Relaxed structures from a DFT study of a neutral S atom on As's site in clean GaAs(111)A-2×2

They can include metastable forms and reference structures, such as a clean host or a free molecule. Learned potentials proposed many of the starting structures, and made any amorphous part.

A slab (As59Ga57H9S, net moment 1 μB), relaxed in r2SCAN+rVV10 with the first 33 atoms held:
126
Lattice="13.834 0 0 6.917 11.9806 0 0 0 27.5" pbc="T T F"
H 11.528 0 6
H 1.153 1.997 6
H 8.07 1.997 6
H 4.611 3.994 6
H 8.07 5.99 6
H 14.987 5.99 6
H 11.528 7.987 6
H 8.07 9.984 6
H 14.987 9.984 6
As 4.611 0 7.53
As 11.528 0 7.53
As 1.153 1.997 7.53
As 8.07 1.997 7.53
As 4.611 3.994 7.53
As 11.528 3.994 7.53
As 8.07 5.99 7.53
As 14.987 5.99 7.53
As 4.611 7.987 7.53
As 11.528 7.987 7.53
As 8.07 9.984 7.53
As 14.987 9.984 7.53
Ga 0 0 8.345
Ga 6.917 0 8.345
Ga 3.458 1.997 8.345
Ga 10.375 1.997 8.345
Ga 6.917 3.994 8.345
Ga 13.834 3.994 8.345
Ga 3.459 5.99 8.345
Ga 10.376 5.99 8.345
Ga 6.917 7.987 8.345
Ga 13.834 7.987 8.345
Ga 10.376 9.984 8.345
Ga 17.293 9.984 8.345
As 0.004 0 10.771
As 6.96 0.001 10.805
As 3.428 2.04 10.785
As 10.355 1.961 10.806
As 6.916 3.996 10.77
As 13.884 3.995 10.789
As 3.433 5.944 10.788
As 10.352 6.034 10.785
As 6.967 7.987 10.789
As 13.832 7.982 10.77
As 10.347 9.942 10.789
As 17.273 10.023 10.802
Ga 2.33 0.001 11.579
Ga 5.744 1.987 11.562
Ga 12.681 2.015 11.573
Ga 9.241 4.002 11.569
Ga 5.752 6.011 11.574
Ga 12.668 5.967 11.577
Ga 16.159 7.981 11.563
Ga 5.763 9.967 11.571
Ga 12.666 9.993 11.566
Ga 9.224 0 11.687
Ga 2.304 3.992 11.704
Ga 9.224 7.985 11.698
As 2.298 0.002 14.028
As 5.763 1.976 14.007
As 12.665 2.004 14.022
As 9.242 3.977 14.016
As 5.767 5.985 14.022
As 12.686 5.989 14.025
As 16.16 8.001 14.007
As 12.685 10.002 14.014
As 19.582 9.98 14.02
S 9.226 0 14.097
As 16.136 3.992 14.112
As 9.225 7.983 14.103
Ga 4.598 -0.001 14.88
Ga 11.572 0.003 14.897
Ga 8.043 2.03 14.879
Ga 14.973 1.984 14.897
Ga 4.627 3.986 14.873
Ga 11.537 4.001 14.898
Ga 8.067 5.968 14.871
Ga 14.986 6.014 14.878
Ga 4.62 7.977 14.88
Ga 11.549 7.986 14.872
Ga 8.062 9.992 14.878
Ga 14.973 9.951 14.872
As 11.505 0.016 17.32
As 8.102 1.97 17.294
As 14.97 2.006 17.327
As 4.61 3.985 17.3
As 11.536 3.995 17.332
As 8.078 5.984 17.298
As 14.989 5.977 17.299
As 4.619 7.981 17.315
As 11.532 7.988 17.299
As 8.063 9.987 17.302
As 15.005 10.007 17.292
As 11.52 11.978 17.315
Ga 13.827 0.005 18.137
Ga 6.923 3.976 18.08
Ga 13.848 7.985 18.079
Ga 6.916 0.006 18.164
Ga 3.442 2.002 18.175
Ga 10.394 2.016 18.244
Ga 13.828 3.993 18.241
Ga 3.451 5.978 18.164
Ga 10.377 5.997 18.175
Ga 6.937 7.981 18.168
Ga 10.366 9.968 18.168
Ga 17.303 9.985 18.175
As 13.82 0.012 20.604
As 6.924 3.982 20.563
As 3.315 5.725 20.638
As 10.243 6.226 20.644
As 7.217 7.962 20.64
As 13.842 7.99 20.562
As 10.245 9.716 20.64
As 17.18 10.213 20.644
As 14.136 11.976 20.632
As 10.243 1.746 20.676
Ga 5.681 1.832 20.683
As 3.315 2.211 20.65
Ga 9.418 3.97 20.692
As 14.121 3.987 20.679
Ga 12.611 5.816 20.688
Ga 5.677 6.129 20.682
Ga 16.326 7.974 20.683
Ga 5.723 9.832 20.691
Ga 12.601 10.135 20.684
Ga 9.37 11.945 20.689
Ga 12.597 2.147 21.204
